r2SCAN+rVV10 run on Y6Sb5S in C2/m, monoclinic finished: DOS at the Fermi level (SOC included) = 0.19 per eV per atom
r²SCAN run on Sr2AgAu3Ga4 in P-4m2, tetragonal finished: DOS at the Fermi level (SOC included) = 0.42 per eV per atom
r²SCAN run on Sc3Ta3Ru10B4 in Amm2, orthorhombic finished: DOS at the Fermi level (SOC included) = 0.60 per eV per atom, binding energy per atom relative to free atoms (SOC included) = 6.66 eV atom⁻¹
r²SCAN run on Au2PdIn in P4/mmm, tetragonal finished: DOS at the Fermi level (SOC included) = 0.44 per eV per atom
r²SCAN run on Zr2Pt2Au in P4/mbm, tetragonal finished: DOS at the Fermi level (SOC included) = 0.58 per eV per atom
r²SCAN run on Cu6BeSnS8 in F-43m, cubic finished: DOS at the Fermi level (SOC included) = 0.67 per eV per atom
r²SCAN run on Fe7Ir in P4/mmm, tetragonal finished: DOS at the Fermi level (SOC included) = 0.61 per eV per atom, binding energy per atom relative to free atoms (SOC included) = 4.92 eV atom⁻¹
r²SCAN run on Ca2NiAu in Amm2, orthorhombic finished: DOS at the Fermi level (SOC included) = 0.40 per eV per atom
r²SCAN run on Sr2Pt3CuGe4 in P-4m2 finished: DOS at the Fermi level (SOC included) = 0.42 per eV per atom
r²SCAN run on ZrAuZn in P63/mmc, hexagonal finished: DOS at the Fermi level (SOC included) = 0.44 per eV per atom
r²SCAN run on Hf2CrSi2 in P4/mbm, tetragonal finished: DOS at the Fermi level (SOC included) = 0.60 per eV per atom, binding energy per atom relative to free atoms (SOC included) = 5.61 eV atom⁻¹
r²SCAN run on Sr2PtAuAl4 in Amm2, orthorhombic finished: DOS at the Fermi level (SOC included) = 0.42 per eV per atom
r²SCAN run on ZrTiSn in P-62m, hexagonal finished: DOS at the Fermi level (SOC included) = 0.63 per eV per atom
r²SCAN run on Ta4FeC2 in Cmcm, orthorhombic finished: DOS at the Fermi level (SOC included) = 0.41 per eV per atom, binding energy per atom relative to free atoms (SOC included) = 7.63 eV atom⁻¹
r2SCAN+rVV10 run on CaSb3 in P-1, triclinic finished: DOS at the Fermi level (SOC included) = 0.05 per eV per atom
r²SCAN run on IrInGa in P-62m, hexagonal finished: DOS at the Fermi level (SOC included) = 0.33 per eV per atom